Compound  Case  Method  Remark  Result
thermal ALD of TiSi2 on Si-terminated C49-TiSi2(021) (axes a < c < b) from Ti(N(CH3)2)2Cl2, then Si3H8  doses: 10 Pa for 2 s then 100 Pa for 10 s, with 5 s purges  a mean-field microkinetic model on rev-vdW-DF2 (worse than guessing on published processes)  this model missed its lab check; growth from the precursor alone may be false; the model has no sink for the precursor's carbon, so any that stays limits growth; some by-products' volatility is assumed; self-limited growth, with solid Si3N4 favoured; the precursor alone deposits more if its residues can form a compound  net Si atom uptake per ALD cycle at 400 °C 0.45 atoms/nm²; net Ti atom uptake per ALD cycle at 400 °C 0.22 atoms/nm²
thermal ALD of ZrSi2 on Si-terminated ZrSi2(021) (axes c < a < b) from Zr(CH3O)(MeCp)2(CH3), then Si2H6  doses: 10 Pa for 2 s then 100 Pa for 10 s, with 5 s purges  a mean-field microkinetic model on RPBE//rev-vdW-DF2 (worse than guessing on published processes)  this model missed its lab check; the model has no sink for the precursor's carbon, so any that stays limits growth; no growth of ZrSi2, with solid SiC favoured; that may be false, as this functional puts deposition too far uphill  net Si atom uptake per ALD cycle at 300 °C 0.00 atoms/nm²; net Zr atom uptake per ALD cycle at 300 °C 0.00 atoms/nm²; net Si atom uptake per ALD cycle at 400 °C 0.025 atoms/nm²; net Zr atom uptake per ALD cycle at 400 °C 0.00 atoms/nm²
thermal ALD of TiSi on Si-terminated TiSi(210) (axes b < c < a) from TiBr4, then SiH3N(CH3)2  doses: 10 Pa for 2 s then 100 Pa for 10 s, with 5 s purges  a mean-field microkinetic model on rev-vdW-DF2 (worse than guessing on published processes)  this model missed its lab check; some by-products' volatility is assumed; saturation is unsure, as dense layers rebuild the surface; no growth of TiSi, with solid C favoured; that may be false, as this functional puts deposition too far uphill  net Si atom uptake per ALD cycle at 300 °C 0.00 atoms/nm²; net Ti atom uptake per ALD cycle at 300 °C 0.00 atoms/nm²; net Si atom uptake per ALD cycle at 400 °C 0.00 atoms/nm²; net Ti atom uptake per ALD cycle at 400 °C 0.00 atoms/nm²